* sinoite (Si₂ON₂), Wᵢ center: HSE (remark: a lower state may be missing; spin-orbit coupling matters here, and is left out; less sure for a partly filled d or f shell; a charge may not be stable; the carriers may be the host's own; the host's gap may be too narrow; this method missed its lab check) (-3/-4) thermodynamic transition level above the valence band edge 6.58 eV, (-3/-4) thermodynamic transition level below the conduction band edge 0.02 eV
* monoclinic ZrO2 (P21/c), interstitial Ru: DD-RSH-CAM (remark: a lower state may be missing; less sure for a partly filled d or f shell; this method missed its lab check) (+1/0) thermodynamic transition level above the valence band edge 4.58 eV, (+1/0) thermodynamic transition level below the conduction band edge 1.70 eV, (0/-2) thermodynamic transition level above the valence band edge 5.47 eV, (0/-2) thermodynamic transition level below the conduction band edge 0.82 eV
* β-Si₃N₄, Feᵢ center, net spin moment: 2 μB for charge 0, 3 μB for charge -1, metastable defect configuration for charge -1: HSE (0/-1) thermodynamic transition level above the valence band edge 5.12 eV, (0/-1) thermodynamic transition level below the conduction band edge 0.65 eV
* AlIn₃As₄ (P-43m, no. 215), Na_In center, ordered phase of the alloy: HSE (remark: spin-orbit coupling matters here, and is left out; may be too deep; a charge may not be stable) (0/-1) thermodynamic transition level above the valence band edge 0.41 eV, (0/-1) thermodynamic transition level below the conduction band edge 0.63 eV, (-1/-2) thermodynamic transition level above the valence band edge 0.47 eV, (-1/-2) thermodynamic transition level below the conduction band edge 0.56 eV
* monoclinic HfO₂, Sn_Hf–V_O, oxygen site having 3 hafnium neighbours, mean distance 2.08 Å, excess of spin-up over spin-down worth 1 μB at charge +1 and 0 μB at charge 0: HISS (remark: one charge is never the lowest (negative U); this method missed its lab check) (+1/0) thermodynamic transition level above the valence band edge 3.40 eV, (+1/0) thermodynamic transition level below the conduction band edge 3.18 eV
* β-Ga2O3 (C2/m), Co on Ga's site, in its lowest form at each charge: HSE (remark: the spin is unsure; not checked against measurements) (+1/0) thermodynamic transition level above the valence band edge 0.95 eV, dε(+1/0)/dP, referenced to the VBM 5 meV/GPa, shift per unit pressure of the (+1/0) trap depth measured from the conduction band edge, EC − ET 41 meV/GPa
* cubic diamond (C), W_C center, ground-state configuration in each charge state: r²SCAN (0/-1) thermodynamic transition level above the valence band edge 3.72 eV, dε(0/-1)/dP, referenced to the VBM 2 meV/GPa, shift per unit pressure of the (0/-1) trap depth measured from the conduction band edge, EC − ET 3 meV/GPa
* a-In-Ga-Zn-O (In:Ga:Zn = 3:1:1) containing an O_i defect, at a site where it rests at charge 0 as a peroxide ion, with O bonded to Zn at 2.00 Å, In at 2.19 Å, In at 2.21 Å, and O bonded to In at 2.33 Å, In at 2.42 Å, Zn at 2.50 Å, In at 2.55 Å: HSE (remark: a learned potential made the glass; not checked against measurements, and a related check on crystals missed; one site in one model) (0/-2) thermodynamic transition level above the valence band edge 1.40 eV
* wurtzite CdS, Clᵢ center: G0W0@r²SCAN + r²SCAN+rVV10 relaxation energies (remark: a lower state may be missing; not converged with the cell's size; not checked against measurements) (+1/-1) thermodynamic transition level above the valence band edge 1.18 eV
* rutile SnO₂, V_O–V_Sn, ground-state configuration in each charge state: HSE (remark: not checked against measurements) (-1/-2) thermodynamic transition level above the valence band edge 1.91 eV, dε(-1/-2)/dP, referenced to the VBM 4 meV/GPa, shift per unit pressure of the (-1/-2) trap depth measured from the conduction band edge, EC − ET 51 meV/GPa
* 3C-SiC, Moᵢ center: DD-RSH-CAM (remark: a lower state may be missing; less sure for a partly filled d or f shell; this method missed its lab check) (+3/+2) thermodynamic transition level above the valence band edge 0.64 eV, (+3/+2) thermodynamic transition level below the conduction band edge 1.80 eV, (+2/+1) thermodynamic transition level above the valence band edge 0.95 eV, (+2/+1) thermodynamic transition level below the conduction band edge 1.50 eV, (+1/0) thermodynamic transition level above the valence band edge 1.71 eV, (+1/0) thermodynamic transition level below the conduction band edge 0.74 eV
* wurtzite GaN (P6₃mc, no. 186), Cu_Ga center, total spin moment of 2 μB in the 0 charge state and 1 μB in the -1 charge state: HSE (0/-1) thermodynamic transition level above the valence band edge 1.00 eV, (0/-1) thermodynamic transition level below the conduction band edge 2.21 eV
* Ni adatom on a freestanding 2H-WS₂ monolayer: HSE (remark: such values missed their lab check) (+1/0) thermodynamic transition level above the valence band edge 0.83 eV, (+1/0) thermodynamic transition level below the conduction band edge 1.53 eV, vacuum-referenced (+1/0) charge transition level -5.28 eV
* YAG (Al₅Y₃O₁₂), B_Y center: HSE (remark: the carriers may be the host's own; a charge may not be stable; the host's gap may be too narrow) (0/-2) thermodynamic transition level above the valence band edge 5.97 eV, (0/-2) thermodynamic transition level below the conduction band edge 0.32 eV
* 2H-MoS₂ (P6₃/mmc, no. 194), Pt_Mo center: HSE (remark: spin-orbit coupling matters here, and is left out; less sure for a partly filled d or f shell) (0/-1) thermodynamic transition level above the valence band edge 0.64 eV, (0/-1) thermodynamic transition level below the conduction band edge 0.81 eV
* zinc-blende SiGe (F-43m, no. 216), Pd_Si center, ordered alloy, ground-state structure in each charge state: r²SCAN (remark: the same atoms are lower as another defect; the spin is unsure; not checked against measurements) (+1/0) thermodynamic transition level above the valence band edge 0.15 eV, dε(+1/0)/dP, referenced to the VBM -5 meV/GPa, shift per unit pressure of the (+1/0) trap depth measured from the conduction band edge, EC − ET -12 meV/GPa